Simulation summary

r²SCAN predicts that orthorhombic Co5PdTi6 (Immm, No. 71) has an enthalpy of formation of -0.4 eV per atom.
r²SCAN gives ScVPd6 (P4/mmm) an enthalpy of formation of -0.6 eV per atom.
r²SCAN gives orthorhombic AlFe4Zn (Cmcm, No. 63) an enthalpy of formation of -0.1 eV per atom.
r2SCAN+rVV10 gives orthorhombic germanium telluride (Cmcm, No. 63) an enthalpy of formation of 0.0 eV per atom. In experiments on GeTe (R3m), the formation enthalpy is -7.8 kcal/mol (298 K).
r2SCAN+rVV10 predicts that trigonal Br6InPbSc (P312, No. 149) has an enthalpy of formation of -1.3 eV per atom.
r²SCAN predicts that PbO (P212121) has an enthalpy of formation of -1.2 eV per atom. In the lab, PbO (α, red, tetragonal, P4/nmm) shows a formation enthalpy of -218.99 kJ/mol (298.15 K).
r²SCAN predicts that tetragonal FePa2Pt3Si4 (P-4m2, No. 115) has an enthalpy of formation of -0.9 eV per atom.
r2SCAN+U predicts that rhombohedral I8PuRb6 (R-3, No. 148) has an enthalpy of formation of -1.7 eV per atom.
r2SCAN+U predicts that trigonal F6MoZn (P-31c, No. 163) has an enthalpy of formation of -2.7 eV per atom.
r²SCAN gives LaIr2Al5 (Immm) an enthalpy of formation of -0.9 eV per atom.
r2SCAN+rVV10 gives monoclinic Se4TiV (P2/m, No. 10) an enthalpy of formation of -1.1 eV per atom.
r²SCAN gives tetragonal Pt2SrY (P4/mmm, No. 123) an enthalpy of formation of -1.1 eV per atom.
r2SCAN+rVV10 gives orthorhombic La4SSbSe2 (Imma, No. 74) an enthalpy of formation of -2.1 eV per atom.
r²SCAN predicts that CaY4Pd5 (P4/mmm) has an enthalpy of formation of -0.9 eV per atom.
r²SCAN predicts that ScNb3Ru4 (Pmmm) has an enthalpy of formation of -0.4 eV per atom.
r²SCAN gives Ba4In3 (R-3m) an enthalpy of formation of -0.5 eV per atom.
r²SCAN predicts that tetragonal Al4BaF4O16Sr11 (P422, No. 89) has an enthalpy of formation of -3.4 eV per atom.
r²SCAN predicts that Y2Pd3PtGa4 (P-4m2) has an enthalpy of formation of -0.9 eV per atom.
r²SCAN gives La2Ir2Pt2P3 (I-4m2) an enthalpy of formation of -1.3 eV per atom.
r²SCAN gives monoclinic AlNa3O6Sc2 (C2/m, No. 12) an enthalpy of formation of -3.0 eV per atom.
r²SCAN gives orthorhombic Al2La3Sr (Pmc21, No. 26) an enthalpy of formation of -0.3 eV per atom.
r2SCAN+rVV10 predicts that monoclinic AuGe2S2 (C2/m, No. 12) has an enthalpy of formation of -0.2 eV per atom.
r²SCAN predicts that hexagonal CuGeYb (P63/mmc, No. 194) has an enthalpy of formation of -0.6 eV per atom.
r²SCAN gives tetragonal BaGa2GeMn (P4/mmm, No. 123) an enthalpy of formation of -0.3 eV per atom.